Simulation summary

According to mBEEF, monoclinic Sn₂TeSe₄S₂ [C2] (remark: doubtful: it includes the strain energy of another functional's geometry) has a formation energy of -0.20 eV/atom.
At the PBEsol level, tetragonal PtLi₂In [P4/mmm] shows a formation energy of -0.48 eV/atom.
At the r²SCAN level, tetragonal Cu₅InGe [P4/mmm] shows a formation energy of 0.08 eV/atom.
According to OFR2, rhombohedral Ga₃Al₂P₂N₃ [R3m] (remark: doubtful: it includes the strain energy of another functional's geometry) has a formation energy of -0.52 eV/atom.
At the optB86b-vdW level, orthorhombic MnSn₄ [Fmmm] (remark: doubtful: it includes the strain energy of another functional's geometry) shows a formation energy of 0.04 eV/atom.
According to PBEsol, trigonal Y₃Zr₂N₄ [P3̄m1] has a formation energy of -1.68 eV/atom.
At the mBEEF level, cubic CrFe₄Pt [F4̄3m] shows a formation energy of 0.09 eV/atom.
At the LDA level, InAlS3 [R32] (remark: doubtful: it includes the strain energy of another functional's geometry) shows a formation energy of -0.92 eV/atom.